DFT results

[HSE06] Mg4STe3 in Pmn2_1, Au on the Mg site (site 3 of 3), 1 out of 16: theoretical largest gap near EF = 2.108 eV, theoretical energy separation between the highest filled and lowest empty states = 0.759 eV, total magnetic moment per cell = 1 Bohr magnetons, maximum spin magnetic moment on a single atom = 0.250 Bohr magnetons
[CAM-B3LYP] zinc-blende SiGe, Nb on the Si site, 1 out of 27 (remark: doubtful): theoretical largest gap near EF = 3.642 eV, theoretical energy separation between the highest filled and lowest empty states = 3.642 eV [measured: Si0.5Ge0.5 (alloy, amorphous): optical gap = 1.45 eV (film, hydrogenated a-Si,Ge:H, about 50 at.% Ge, glow discharge, Tauc plot)]
[HISS] CaPbTi2O6 in Amm2, neutral O interstitial, 40 atoms per supercell: theoretical largest gap near EF = 4.122 eV, theoretical energy separation between the highest filled and lowest empty states = 4.122 eV
[HSE06] MgLa2GeO6 in R-3: theoretical largest gap near EF = 6.044 eV, theoretical energy separation between the highest filled and lowest empty states = 6.044 eV
[HSE06] CaBi2TiO6 in R3, Zn on the Bi site (3-fold site), 1 out of 6: theoretical largest gap near EF = 2.623 eV, theoretical energy separation between the highest filled and lowest empty states = 0.840 eV, total magnetic moment per cell = 1 Bohr magnetons, maximum spin magnetic moment on a single atom = 0.217 Bohr magnetons
[BEEF-vdW] Ge2As2Te5 in P-3m1, Cl on the Te site (next to 3 As), Cl doping level: 5% (remark: doubtful: the cells may differ in a second way, such as a distortion that only some of them made, so their differences needn't come from the stated change): theoretical largest gap near EF = 0.458 eV
[DD-r2SCANH] FeVP2O8F2 in P-1: theoretical largest gap near EF = 2.608 eV, theoretical energy separation between the highest filled and lowest empty states = 2.608 eV, maximum spin magnetic moment on a single atom = 4.332 Bohr magnetons
[evGW@r2SCAN] InAl3P2Sb2 in P3m1: theoretical largest gap near EF = 1.165 eV, theoretical energy separation between the highest filled and lowest empty states = 1.165 eV
[DD-RSH-CAM] Na2PbMnCl6 in R3: theoretical largest gap near EF = 6.053 eV, theoretical energy separation between the highest filled and lowest empty states = 6.053 eV, maximum spin magnetic moment on a single atom = 4.706 Bohr magnetons
[HSE06] SrPdPt2O6 in Cmmm, Ni on the Pd site, 1 out of 4: theoretical largest gap near EF = 1.599 eV, theoretical energy separation between the highest filled and lowest empty states = 1.599 eV
[r2SCAN+D4] In2Ga2S3Se in R3m: theoretical largest gap near EF = 1.268 eV, theoretical energy separation between the highest filled and lowest empty states = 1.268 eV
[r2SCAN] AlB4P3As2 in R3m, N on the As site (4-fold site), 1 out of 14: theoretical largest gap near EF = 0.387 eV, theoretical energy separation between the highest filled and lowest empty states = 0.387 eV
[LDA] gray elemental selenium (remark: doubtful: it relaxed to a cell whose proportions differ from the given one's by over 8%): theoretical largest gap near EF = 0.412 eV, theoretical energy separation between the highest filled and lowest empty states = 0.412 eV [measured: band gap = 1.8 eV (298 K)]
[r2SCAN] WMoSSe3 in Pmm2: theoretical largest gap near EF = 0.994 eV, theoretical energy separation between the highest filled and lowest empty states = 0.994 eV
[HSE06] FeOBr (iron(III) oxybromide) in P2/c: theoretical largest gap near EF = 2.704 eV, theoretical energy separation between the highest filled and lowest empty states = 2.704 eV, maximum spin magnetic moment on a single atom = 4.011 Bohr magnetons
[HSE06] MgCrO4 (magnesium chromate(VI)) in C2/m, neutral O interstitial, 24 atoms per supercell: theoretical largest gap near EF = 2.898 eV, theoretical energy separation between the highest filled and lowest empty states = 2.898 eV
[r2SCAN] beta-dibarium titanate, In on the Ti site, 1 out of 4: theoretical largest gap near EF = 2.935 eV, theoretical energy separation between the highest filled and lowest empty states = 1.043 eV
[HSE06] Ga7PAs4Sb2 in Imm2, Si on the As site (site 4 of 4), 1 out of 8: theoretical largest gap near EF = 0.869 eV, theoretical energy separation between the highest filled and lowest empty states = 0.000 eV
[HSE06] Cu2GeO3 in Cc: theoretical largest gap near EF = 1.691 eV, theoretical energy separation between the highest filled and lowest empty states = 1.691 eV
[PBEsol] NaCaCrH6 in F-43m: theoretical largest gap near EF = 1.629 eV, theoretical energy separation between the highest filled and lowest empty states = 1.629 eV
[DD-RSH-CAM] Rb3MgH5 in I4/mcm: theoretical largest gap near EF = 5.795 eV, theoretical energy separation between the highest filled and lowest empty states = 5.795 eV
[DD-r2SCANH] CuGaBr4 in I-4, neutral Ga-on-Cu antisite, 30-atom cell: theoretical largest gap near EF = 4.771 eV, theoretical energy separation between the highest filled and lowest empty states = 4.771 eV
[HISS] Ba2Ga4PSe7 in P1, middle pair: theoretical largest gap near EF = 2.300 eV, theoretical energy separation between the highest filled and lowest empty states = 2.300 eV
[EV93] TiSn3S8 in P3m1, neutral missing S atom (site 1 of 8), 48 atoms per supercell: theoretical largest gap near EF = 0.613 eV, theoretical energy separation between the highest filled and lowest empty states = 0.000 eV
[PBEsol] InP (indium(III) phosphide), Re on the In site, 1 out of 16 (remark: doubtful): theoretical largest gap near EF = 0.457 eV [measured: undoped InP (F-43m): band gap = 1.35 eV (300 K)]
[rVV10] Bi6S11I in C2/m, close pair: theoretical largest gap near EF = 1.077 eV, theoretical energy separation between the highest filled and lowest empty states = 1.077 eV
[MGGAC] palmierite-type Ba3Nb2O8 in R-3m, Sn on the Nb site, 1 out of 4: theoretical largest gap near EF = 4.487 eV, theoretical energy separation between the highest filled and lowest empty states = 0.000 eV
[M08-SO] ZrSe2 (zirconium(IV) selenide) in P6_3/mmc: theoretical largest gap near EF = 2.538 eV, theoretical energy separation between the highest filled and lowest empty states = 2.538 eV [measured: ZrSe2 (1T, P-3m1): band gap = 1.1 eV]
[r2SCAN0] MgZn2WO6 in R3, neutral missing Mg atom, 40 atoms per supercell: theoretical largest gap near EF = 3.405 eV, theoretical energy separation between the highest filled and lowest empty states = 1.644 eV, total magnetic moment per cell = 2 Bohr magnetons, maximum spin magnetic moment on a single atom = 0.429 Bohr magnetons
[optB86b-vdW] melilite-type Ba2CuGe2O7, P on the O site (next to 2 Ge), 1 out of 28: theoretical largest gap near EF = 1.290 eV, theoretical energy separation between the highest filled and lowest empty states = 0.093 eV
[HSE06+D3(BJ)] Hf4ZrS5Se5 in P3m1: theoretical largest gap near EF = 0.958 eV, theoretical energy separation between the highest filled and lowest empty states = 0.958 eV
[HSE06] CuInSiTe4 in I-4, Pb on the In site, 1 out of 5 (remark: doubtful: a missing or small moment may come from starting with too little spin, or none): theoretical largest gap near EF = 1.285 eV, theoretical energy separation between the highest filled and lowest empty states = 0.000 eV